We ran r2SCAN+rVV10 on an interstitial H atom in LaPdSb (P6_3/mmc, #194) and found that its binding energy of an extra hydrogen atom to the host lattice is -0.03 eV, its effective volume of one added hydrogen atom is 3.1 Å³ and its Δμ_tot of the cell upon incorporation of a single H atom is 0.00 μB.

When interstitial H in TiS (P63/mmc) is calculated with r2SCAN, the binding energy of an extra hydrogen atom to the host lattice is -0.68 eV, the effective volume of one added hydrogen atom is 3.4 Å³ and the Δμ_tot of the cell upon incorporation of a single H atom is 1.65 μB.

When an interstitial H atom in Hf6N5 (C2/m, #12) is calculated with r2SCAN, the binding energy of an extra hydrogen atom to the host lattice is 0.15 eV, the effective volume of one added hydrogen atom is 0.0 Å³ and the Δμ_tot of the cell upon incorporation of a single H atom is 0.00 μB.

When an interstitial H atom in MgPd14Sn (P4/mmm, #123) is calculated with r2SCAN, the binding energy of an extra hydrogen atom to the host lattice is 0.13 eV, the effective volume of one added hydrogen atom is 2.5 Å³ and the Δμ_tot of the cell upon incorporation of a single H atom is 0.00 μB.

We ran r2SCAN+U on an interstitial H atom in CeMn2Ge4O12 (P4/nbm, #125) (remark: may include the filling of a band) and found that its binding energy of an extra hydrogen atom to the host lattice is 0.35 eV.

When interstitial H in Y12Ni6Ge (Im-3) is calculated with r2SCAN, the binding energy of an extra hydrogen atom to the host lattice is 0.93 eV, the effective volume of one added hydrogen atom is -1.7 Å³ and the Δμ_tot of the cell upon incorporation of a single H atom is -2.97 μB.

We ran PBEsol on an interstitial H atom in A15 Nb3Si (Pm-3n, #223) and found that its binding energy of an extra hydrogen atom to the host lattice is 0.31 eV, its effective volume of one added hydrogen atom is 3.3 Å³ and its Δμ_tot of the cell upon incorporation of a single H atom is 0.00 μB.

We ran r2SCAN on interstitial H in Mn2Os(CN)6 (P-31m) and found that its binding energy of an extra hydrogen atom to the host lattice is -1.80 eV, its effective volume of one added hydrogen atom is -0.9 Å³ and its Δμ_tot of the cell upon incorporation of a single H atom is 1 μB.

We ran PBEsol on an interstitial H atom in TbNi4Cu (Cmmm, #65) (remark: 4f moments left out) and found that its binding energy of an extra hydrogen atom to the host lattice is 0.31 eV, its effective volume of one added hydrogen atom is 2.5 Å³ and its Δμ_tot of the cell upon incorporation of a single H atom is 0.00 μB.

When interstitial H in MnCu4Sn (F-43m) is calculated with r2SCAN, the binding energy of an extra hydrogen atom to the host lattice is -0.57 eV, the effective volume of one added hydrogen atom is 4.1 Å³ and the Δμ_tot of the cell upon incorporation of a single H atom is 0.08 μB.

We ran r2SCAN on interstitial H in Ca2Ga3 (Fdd2) and found that its binding energy of an extra hydrogen atom to the host lattice is 0.22 eV, its effective volume of one added hydrogen atom is 2.0 Å³ and its Δμ_tot of the cell upon incorporation of a single H atom is 0.00 μB.

When interstitial H in Mg3Si2 (P4/mbm) is calculated with r2SCAN, the binding energy of an extra hydrogen atom to the host lattice is -0.01 eV, the effective volume of one added hydrogen atom is 1.0 Å³ and the Δμ_tot of the cell upon incorporation of a single H atom is 0.00 μB.

When an interstitial H atom in ordered NiGe0.5Si0.5 (P2_1/m, #11) is calculated with r2SCAN, the binding energy of an extra hydrogen atom to the host lattice is -0.93 eV, the effective volume of one added hydrogen atom is 3.4 Å³ and the Δμ_tot of the cell upon incorporation of a single H atom is 0.00 μB.

We ran r2SCAN on an interstitial H atom in hafnium diarsenide (HfAs2) (Pnma, #62) and found that its binding energy of an extra hydrogen atom to the host lattice is -1.14 eV, its effective volume of one added hydrogen atom is 6.6 Å³ and its Δμ_tot of the cell upon incorporation of a single H atom is 0.00 μB.

We ran r2SCAN on an interstitial H atom in Ba2Mg16Ga (R3m, #160) and found that its binding energy of an extra hydrogen atom to the host lattice is 0.23 eV, its effective volume of one added hydrogen atom is -0.1 Å³ and its Δμ_tot of the cell upon incorporation of a single H atom is 0.00 μB.

We ran r2SCAN on an interstitial H atom in Zr3Mn2Ga6 (Pmmn, #59) and found that its binding energy of an extra hydrogen atom to the host lattice is -0.04 eV, its effective volume of one added hydrogen atom is 1.3 Å³ and its Δμ_tot of the cell upon incorporation of a single H atom is 0.07 μB.

We ran r2SCAN on an interstitial H atom in LaNi4Si (Cmmm, #65) and found that its binding energy of an extra hydrogen atom to the host lattice is 0.22 eV, its effective volume of one added hydrogen atom is 3.5 Å³ and its Δμ_tot of the cell upon incorporation of a single H atom is 0.00 μB.

We ran r2SCAN on interstitial H in Mo2GaC MAX phase (P63/mmc) and found that its binding energy of an extra hydrogen atom to the host lattice is -0.68 eV, its effective volume of one added hydrogen atom is 3.3 Å³ and its Δμ_tot of the cell upon incorporation of a single H atom is 0.00 μB.

When an interstitial H atom in Sc6N5 (C2/m, #12) is calculated with r2SCAN, the binding energy of an extra hydrogen atom to the host lattice is 1.00 eV, the effective volume of one added hydrogen atom is -0.4 Å³ and the Δμ_tot of the cell upon incorporation of a single H atom is 0.00 μB.

When an interstitial H atom in Hg4BeSe5 (I-4, #82) is calculated with r2SCAN+rVV10 (remark: may include the filling of a band), the binding energy of an extra hydrogen atom to the host lattice is -1.06 eV.

We ran r2SCAN on an interstitial H atom in Tm3Al4 (Cmcm, #63) (remark: 4f moments left out) and found that its binding energy of an extra hydrogen atom to the host lattice is 0.83 eV, its effective volume of one added hydrogen atom is -1.3 Å³ and its Δμ_tot of the cell upon incorporation of a single H atom is 0.00 μB.

When an interstitial H atom in ordered TiGe0.5Si0.5 (P2_1/m, #11) is calculated with r2SCAN, the binding energy of an extra hydrogen atom to the host lattice is -0.16 eV, the effective volume of one added hydrogen atom is 1.3 Å³ and the Δμ_tot of the cell upon incorporation of a single H atom is 0.00 μB.

We ran r2SCAN on an interstitial H atom in NdCoSi (P4/nmm, #129) (remark: 4f moments left out) and found that its binding energy of an extra hydrogen atom to the host lattice is 0.72 eV, its effective volume of one added hydrogen atom is 4.8 Å³ and its Δμ_tot of the cell upon incorporation of a single H atom is 0.03 μB.

When an interstitial H atom in CaMg8Cu4 (I4/mmm, #139) is calculated with r2SCAN, the binding energy of an extra hydrogen atom to the host lattice is 0.36 eV, the effective volume of one added hydrogen atom is -1.3 Å³ and the Δμ_tot of the cell upon incorporation of a single H atom is 0.00 μB.

When an interstitial H atom in MoNiP2 (P6_3/mmc, #194) is calculated with r2SCAN, the binding energy of an extra hydrogen atom to the host lattice is -0.78 eV, the effective volume of one added hydrogen atom is 2.4 Å³ and the Δμ_tot of the cell upon incorporation of a single H atom is 0.00 μB.

When an interstitial H atom in HfNbC (Pmn2_1, #31) is calculated with r2SCAN, the binding energy of an extra hydrogen atom to the host lattice is 0.56 eV, the effective volume of one added hydrogen atom is -0.5 Å³ and the Δμ_tot of the cell upon incorporation of a single H atom is 0.00 μB.

We ran r2SCAN on interstitial H in MgCu4Sn (F-43m) and found that its binding energy of an extra hydrogen atom to the host lattice is -0.48 eV, its effective volume of one added hydrogen atom is 4.2 Å³ and its Δμ_tot of the cell upon incorporation of a single H atom is 0.00 μB.

When an interstitial H atom in SrMg4Pd (Pmma, #51) is calculated with revTPSS (remark: in a cell of 24 atoms), the binding energy of an extra hydrogen atom to the host lattice is 0.48 eV and the effective volume of one added hydrogen atom is 0.2 Å³.

We ran r2SCAN on an interstitial H atom in Y5Zr3N8 (R-3m, #166) and found that its binding energy of an extra hydrogen atom to the host lattice is -0.74 eV, its effective volume of one added hydrogen atom is 3.7 Å³ and its Δμ_tot of the cell upon incorporation of a single H atom is 0.00 μB.

We ran r2SCAN on an interstitial H atom in Mg2Ir5SiB2 (P4/mbm, #127) and found that its binding energy of an extra hydrogen atom to the host lattice is -0.71 eV, its effective volume of one added hydrogen atom is 3.0 Å³ and its Δμ_tot of the cell upon incorporation of a single H atom is 0.00 μB.

We ran r2SCAN on an interstitial H atom in Hf4TaN4 (I4/m, #87) and found that its binding energy of an extra hydrogen atom to the host lattice is 0.39 eV, its effective volume of one added hydrogen atom is 0.0 Å³ and its Δμ_tot of the cell upon incorporation of a single H atom is 0.00 μB.

When an interstitial H atom in Co3Pt5 (Cmmm, #65) is calculated with r2SCAN, the binding energy of an extra hydrogen atom to the host lattice is -0.36 eV, the effective volume of one added hydrogen atom is 2.5 Å³, the Δμ_tot of the cell upon incorporation of a single H atom is -0.34 μB and the decrease in total magnetic moment on adding one H atom is 0.34 μB.